Calculated properties

ordered K0.25Na0.75BaMgGaSe4 in I-4 | r2SCAN meta-GGA | density: 4.27 g/cm³ | energy above competing phases: 36 meV/atom | cohesive energy: 3.69 eV/atom
BaZn2Sb2 in Pnma | HSE06+D3 | calculated least direct gap: 0.33 eV | density: 6.47 g/cm³ | energy above competing phases: -54 meV/atom
ScIr2O6 in P-31m | r2SCAN meta-GGA | volume: 11.3 Å³/atom
Hf4CN3 in Pm-3m, spin-orbit: if heavy | the Boltzmann equation for a metal (on r²SCAN's electron-phonon coupling, with PBEsol's spin-orbit correction) | phonon-limited resistivity at 300 K: 15.05 μΩ cm | phonon-limited resistivity at 300 K along the best direction in r2SCAN, with any correction for spin-orbit coupling: 15.05 μΩ cm | ratio of the highest to the lowest resistivity by direction in r2SCAN, with any correction for spin-orbit coupling: 1.00 | mean free path of electrons at 300 K in r2SCAN, with any correction for spin-orbit coupling: 6.1 nm | Drude lifetime of the electrons at 300 K in r2SCAN, with any correction for spin-orbit coupling: 5.8 fs | resistivity at 300 K of a square wire 8 nm wide in r2SCAN, with any correction for spin-orbit coupling: 23.3 μΩ cm
aluminum orthoborate(100) surface in C2/c | r2SCAN meta-GGA | ionization energy: 7.15 eV
ThAl4C4(01-11) surface in P-3m1 | r2SCAN meta-GGA | ionization energy: 3.87 eV
AgCu2TaTe4 in P-42m, carriers: holes | PBEsol, with HSE06's band energies | acoustic phonons' share of the holes' resistance, to the nearest 5%: 15 % | holes' density-of-states mass on HSE06's bands: 0.47 mₑ
Hf3O2S4 in Pnnm | r²SCAN+rVV10 | shear modulus: 54 GPa | Young's modulus: 136 GPa
PtTe(0001) surface in R-3m | r2SCAN meta-GGA | work function: 4.73 eV
LaHgGaTiO6 in Pc | r²SCANh | net magnetic moment: 0.00 μB/atom
SiSe4 in P-4 | HSE06 hybrid DFT | calculated band gap: 1.41 eV
HgGa2GeAs4 in I-42m | HSE06 hybrid DFT | volume: 24.1 Å³/atom
TlLaS2 in R-3m, temperature: 300 | HSE06 hybrid DFT | lattice thermal conductivity in its best direction at 300 K by the Boltzmann equation in HSE06: 1.43 W/(m K) | mean lattice thermal conductivity with one isotope of each element at 300 K by the Boltzmann equation in HSE06: 1.14 W/(m K) | share of the heat-carrying phonons' scattering that is by four-phonon collisions at 300 K by the Boltzmann equation in HSE06: 27.0 % | free path beyond which half of the heat is carried at 300 K by the Boltzmann equation in HSE06: 5.5 nm | lattice thermal conductivity along a at 300 K by the Boltzmann equation in HSE06: 1.43 W/(m K) | lattice thermal conductivity along b at 300 K by the Boltzmann equation in HSE06: 1.43 W/(m K)
CsInAs4 in C2, temperature: 600, bands: hse06, carriers: electrons, doping: 19 | strained cells' stresses (r²SCAN+rVV10) | longitudinal modulus, as AMSET was given it: 39 GPa
MnV5O12 in C2/m | r²SCAN+U | calculated band gap: 0.14 eV
perovskite Sc3AlN | r2SCAN meta-GGA | product of λ and the phonons' mean square energy in r2SCAN, with any correction for spin-orbit coupling: 221 meV² | logarithmic mean energy of the phonons that couple: 30.1 meV